According to transition-state theory on ωB97M-V//r2SCAN+rVV10, the etch step (*Si)Si(OH)3 + H2O(g) → *SiH + Si(OH)4(g) (H2O breaking the last Si-Si back bond; once the site has reacted with 2 H2O) on Si(100)-(2×1) slab fully H-capped at the dimers, one H per dimer atom (1.18 nm² slab cell) (remark: r2SCAN+rVV10 missed its lab check on barriers; a higher saddle may lie on the way) has a log10 of the pseudo-first-order rate constant in s⁻¹ per free site, from the gas at 1 Torr and 25 °C of -17.7, a log10 of the pseudo-first-order rate constant in s⁻¹ per free site, from the gas at 1 Torr and 250 °C of -9.3, a log10 of the pseudo-first-order rate constant in s⁻¹ per free site, from the gas at 1 Torr and 600 °C of -4.7, a log10 of the surface reaction rate constant in s⁻¹ at 25 °C, from the adsorbed state of -13.6, a log10 of the surface reaction rate constant in s⁻¹ at 250 °C, from the adsorbed state of -2.7 and a log10 of the surface reaction rate constant in s⁻¹ at 600 °C, from the adsorbed state of 3.1.

According to transition-state theory on RPBE//r2SCAN+rVV10, the etch step (*O)3Si(OH) + HCOOH(g) → (*O)2Si(OCHO)(OH) + *OH (HCOOH breaking the Si-O back bond) on (101)-oriented α-cristobalite SiO$_2$ with 4.9 single surface silanol groups per square nanometer (A$_{cell}$ = 1.63 nm²) (remark: r2SCAN+rVV10 missed its lab check on barriers) has a common logarithm of the rate in s⁻¹ per empty site for crossing the barrier from the gas at 1 Torr and 250 °C of -14.9, a common logarithm of the rate in s⁻¹ per empty site for crossing the barrier from the gas at 1 Torr and 600 °C of -8.7, a log10 k (k in s⁻¹, reaction from the adsorbed state, 25 °C) of -19.7, a log10 k (k in s⁻¹, reaction from the adsorbed state, 250 °C) of -6.1 and a log10 k (k in s⁻¹, reaction from the adsorbed state, 600 °C) of 1.1.